Calculated properties

the gas-phase dissociation GaF2Cl → GaFCl + F was studied in r2SCAN-D4//ωB97X-D3(BJ) (remark: not checked against measurements), where its BDE at 0 K equals 5.08 eV. The reaction N-H* + SiH4 → N-SiH3* + H2 (first ligand exchange) on β-Si₃N₄(0001) surface with 6.0 NH₂/nm² and 6.0 NH/nm² (1.50 nm² cell) was studied in HSE06-D3(BJ)//r2SCAN+rVV10 (remark: r2SCAN+rVV10 missed its lab check on barriers), where its forward reaction barrier from the adsorbed state equals 1.43 eV, its ΔETS with reactants at infinite separation as reference equals 1.14 eV, its reverse activation barrier measured from the adsorbed final state equals 1.82 eV and its Ea,overall incl. desorption (largest energy increase from any state to a later one) equals 1.43 eV. Within rev-vdW-DF2 with HSE06 band edges, substitutional In (In_Ge) in Ge (germanium) (with the pure elements as reservoirs) (remark: an unsure finite-size correction; not checked against measurements) is found to have a defect formation enthalpy with the Fermi energy at midgap of 0.75 eV and a favoured charge state with the Fermi energy at the middle of the band gap of -1 e. Within r2SCAN+rVV10, the reaction Cu(en)* + 2 Cl* → Cu vacancy + CuCl2(en)(g) (en = ethylenediamine) at a top Cu atom (originally bonded to 4 Cl) on CuCl2(001) (1.67 nm² cell) (remark: not checked against measurements; a lower magnetic state may exist) is found to have a desorption energy (E_des) of the etch product of 2.63 eV. Within scalar-relativistic MP2, the Zr + Hg system (two neutral atoms in free space) (lowest electronic state found, relative to the separate atoms) (remark: not checked against measurements) is found to have a potential energy of interaction with the atoms 0.35 Å apart of 10769.9 eV, a potential energy of interaction with the atoms 1 Å apart of 269.1 eV, a potential energy of interaction with the atoms 1.1 Å apart of 172.0 eV, a potential energy of interaction with the atoms 1.2 Å apart of 112.2 eV, a potential energy of interaction with the atoms 1.3 Å apart of 74.40 eV and a potential energy of interaction with the atoms 1.4 Å apart of 49.96 eV. Within binary-encounter-Bethe (BEB) theory on Hartree-Fock orbitals with an ωB97M-V threshold, gaseous MnBr(CO)5 (name: bromopentacarbonylmanganese) (remark: not checked against measurements; its ionization threshold is unsure; Hartree-Fock's electronic state may differ from DFT's) is found to have a kiz (Maxwellian, Te = 2 eV) of 6.7e-16 m³/s, a kiz (Maxwellian, Te = 3 eV) of 4.3e-15 m³/s, a kiz (Maxwellian, Te = 5 eV) of 2.4e-14 m³/s and a kiz (Maxwellian, Te = 10 eV) of 1.2e-13 m³/s. Within r2SCAN ΔSCF, a Si-on-Hf substitution complexed with a N-on-O substitution (Si_Hf–N_O) in monoclinic hafnium oxide (P2₁/c) (charge -1, on the O site with 4 Hf at 2.14 to 2.25 Å, atom: Si with 3 O at 1.66 to 1.70 Å and 1 N at 1.76 Å, part of the defect) (remark: such values missed their lab check; the frozen core may make Si's shifts 10 to 20% too large) is found to have a Si 2p binding energy minus that of silicon substituting for hafnium in charge state 0 of -0.89 eV, an initial-state component of the Si 2p XPS chemical shift, referenced to silicon substituting for hafnium in the 0 charge state of -0.71 eV and a Si 2p XPS shift due to final-state effects (referenced to silicon substituting for hafnium in the 0 charge state) of -0.18 eV. Within r2SCAN+rVV10, an unsupported (001) nanosheet comprising 2 cationic layers of t-Hf₀.₅Zr₀.₅O₂ (P42/nmc) (indexed on a 3.6 × 3.6 × 5.2 Å cell, Hf and Zr in alternate planes, with 2 H2O taken up on each face per 26 Å² cell) (remark: not checked against measurements; the film left that phase as it relaxed, and what it became depends on the search; sensitive to the arrangement of H) is found to have a magnitude of the vacuum-level offset between the two faces of 0.01 eV. Within ωB97M-V//ωB97X-D3(BJ), cleavage of the TaF₂Cl₂–Cl bond in gas-phase TaF₂Cl₃ (remark: not checked against measurements) is found to have a BDE at 0 K of 3.94 eV. B≡C3 in place of •Si≡C3 near the {0001} 4H-SiC–SiO₂ interface (0.8 Å into the 4H-SiC from interface 1, the Si face, (0001), of 4H-SiC against SiO2) was studied in HSE06 hybrid DFT (remark: one site in one model), where its net magnetic moment (spin only) in charge state 0 equals 0.00 μB, its d_min of the B atom (bond to C, q = 0) equals 1.637 Å and its IAO charge on the boron atom (q = 0) equals 0.24 e. A free-standing 0.88 nm thick (0001) film of NbSi₂ (niobium disilicide) (P6₂22) (4 atomic layers, 300 K, current along [11-20]) was studied in r2SCAN meta-GGA (remark: not checked against measurements), where its width-normalised Sharvin conductance GSh/W equals 7.07 G₀/nm, its G_ballistic/A equals 0.623 ×10¹⁵ S/m², its ballistic conductance per unit area normalised by its bulk value equals 1.74 and its σ/σ_bulk (same constant τ) equals 1.49. Within ωB97M-V//ωB97X-D3(BJ), the gas-phase dissociation Si(nBu)Cl2 → Si(nBu)Cl + Cl (remark: not checked against measurements) is found to have a BDE at 0 K of 3.26 eV. Cs₄Au₇Sn₂ (R3̄m) (r2SCAN structure) was studied in PBEsol + Boltzmann transport with a constant mean free path (remark: not checked against measurements), where its orbital contribution to the transverse MR ratio (3-axis avg., B·λ = 100 T·nm) equals 1.6 %, its orbital contribution to the transverse MR ratio (3-axis avg., B·λ = 1000 T·nm) equals 38 %, its longitudinal Lorentz-force magnetoresistance Δρ/ρ0 (three-axis mean, B × mean free path = 100 T nm) equals 1.2 % and its longitudinal Lorentz-force magnetoresistance Δρ/ρ0 (three-axis mean, B × mean free path = 1000 T nm) equals 32 %. the aqueous species Zn(C₃H₁₀N₂)(H₂O)₄²⁺ (octahedral, singlet, ligand bound by 2 amine N; ligand, in any protonation state: 1,3-diaminopropane) was studied in ωB97M-V/SMD//B3LYP-D4 with no outer waters, where its E_HOMO equals -9.996 eV, its E(LUMO) (may correspond to a diffuse state) equals 0.402 eV, its implicit solvation energy equals -840.6 kJ/mol and its dipole moment in the center-of-mass frame equals 7.29 D. Within scalar-relativistic ωB97M-V, the He + Re system (two neutral atoms in free space) (lowest electronic state found, relative to the separate atoms) (remark: not checked against measurements; lacks spin-orbit coupling, which matters here) is found to have a potential energy of interaction with the atoms 2 Å apart of 0.960 eV, a potential energy of interaction with the atoms 2.2 Å apart of 0.606 eV, a potential energy of interaction with the atoms 2.4 Å apart of 0.373 eV, a potential energy of interaction with the atoms 2.6 Å apart of 0.222 eV, a potential energy of interaction with the atoms 2.8 Å apart of 0.128 eV and a potential energy of interaction with the atoms 3 Å apart of 0.070 eV. Within rev-vdW-DF2, the reaction AlH(CH3)2* + IrCl(CO)3* → AlH(CH3)2Cl* + Ir(CO)3* on Al/Ir-terminated IrAl(110) (remark: this method missed its lab check; a bond is so stretched that an adsorbate may be little more than its pieces; the barrier may be far too high, as the path may not begin at the reactant's lowest pose; only an estimate, as no saddle converged) is found to have an activation energy relative to the separately adsorbed reactants of 0.73 eV. Within RPBE//r2SCAN+rVV10, the reaction Zr(hfac)* + 3 F* → Zr vacancy + ZrF3(hfac)(g) at a top Zr atom (originally bonded to 6 F) on (100) crystal plane of beta-phase ZrF₄, as a surface (1.54 nm² cell) (remark: not checked against measurements) is found to have a desorption energy (E_des) of the etch product of 0.27 eV. ZrOsSi (Pnma) (r2SCAN structure, axes b < a < c) was studied in LAK (remark: its Fermi surface is small, so slight doping could change this greatly; it has a gap, or nearly one, in some functional, so may be no metal), where its ballistic-limit conductance per cross-sectional area, current crossing the (111) plane equals 0.0289 ×10¹⁵ S/m². Within ωB97X-D3(BJ), gaseous SnH3(CF3)⁺ (doublet, cation of: trihydrido(trifluoromethyl)tin) is found to have a Sn–H interatomic distance (central atom to ligand) of 1.680 Å, an interatomic distance d(Sn-C) of 2.670 Å, a θ(C–Sn–H) of 94 ° and a θ(H–Sn–H) of 120 °. Within DD-PBE0 on r2SCAN+rVV10 geometries, a (001) superlattice of rock-salt SrO and BaO (2 and 2 cation planes in turn, stress-free, space group P4/nmm) (remark: not checked against measurements) is found to have a calculated electronic band gap of 4.20 eV. the Br + W system (two neutral atoms in free space) (lowest electronic state found, head-on collision, by centre-of-mass energy) was studied in scalar-relativistic MP2 (remark: not checked against measurements), where its turning-point distance for a collision energy of 300 eV equals 0.919 Å and its turning-point distance for a collision energy of 1000 eV equals 0.679 Å. Within PBEsol (partly with r2SCAN force constants) + T-matrix and Boltzmann transport, an Au interstitial defect (Auᵢ) in 3C-silicon carbide (charge +1, no free-carrier scattering, 1e20 defects/cm³) (remark: the same calculation in r2SCAN missed its lab check on dopants that give free carriers; the defect's scattering is probably a little low; from a small supercell, whose images affect the defect strongly) is found to have a phononic thermal conductivity kph at 200 K of 137 W m-1 K-1, a phononic thermal conductivity kph at 400 K of 103 W m-1 K-1 and a phononic thermal conductivity kph at 600 K of 82.6 W m-1 K-1. the bond scission of adsorbed NH₂NH that gives NH₂N* and H* on rhodium (211) was studied in optB88-vdW//rev-vdW-DF2 (remark: not checked against measurements), where its ΔrE for separately adsorbed species equals 0.01 eV. Within r2SCAN-D4//ωB97X-D3(BJ), the gas-phase dissociative electron attachment e⁻ + TaCl5(NH3) → TaCl4(NH3)⁻ + Cl (remark: not checked against measurements) is found to have a 0 K thermochemical limit for the reaction of 2.49 eV.